An In atom (bonded to 6 O; 3.72 Å from the defect) at an O vacancy holding one H (charge -1; as H on metal; the missing O was bonded to 2 In and 1 Ga; nearest metals Ga at 1.5 Å, In at 1.7 Å, In at 2.3 Å, Ga at 3.8 Å and In at 3.9 Å) in amorphous multicomponent oxide with In, Ga and Zn cations in a mole ratio of 2:1:1 was studied in HSE06 on r2SCAN geometries (remark: such values missed their lab check, which had only other elements; a learned potential made the glass; metals trap two of the electrons, and in HSE06 such forms are almost never as stable as charge +1), where its ¹¹⁵In nuclear quadrupole coupling constant (C_Q) equals 247 MHz. Within r2SCAN+rVV10, Pd_2 cluster on the clean α-Al2O3(0001) surface (lowest total energy among the structures sampled, no cluster-surface reaction) (remark: this method missed its lab check; the flat form isn't level) is found to have an energy gain per atom on clustering of isolated adatoms (positive if clustering is favorable) of 0.35 eV, a dissociation energy for loss of one atom as an isolated adatom of 0.70 eV and a cohesive energy per atom of the adsorbed cluster, including its bonding to the surface, vs. free atoms (positive = bound) of 2.19 eV. oxygen vacancy (V_O) in amorphous indium gallium zinc oxide with In:Ga:Zn = 3:1:2 (N = 168 atoms, sample 6) was studied in r2SCAN + transition-state theory (remark: a learned potential made the glass; not checked against measurements; corrected for the glass's own relaxation; a lower path may be missing), where its Ea(D) of the defect (q = +2, 100–400 °C) equals 1.37 eV and its log10 of the diffusion pre-exponential factor D0 in cm²/s, charge state +2, 100 to 400 °C equals -0.5. Within rev-vdW-DF2, Si(CH3)3(OC(CH3)(CHC(CH3)(O)))* → acac* + Si(CH3)3* on Ir(111) (acac: acetylacetonate) (remark: this method missed its lab check) is found to have an ETS − EIS, with the adsorbed reactant as initial state of 1.27 eV and a transition-state level on the energy profile, with the gas-phase reactant as zero of -0.94 eV.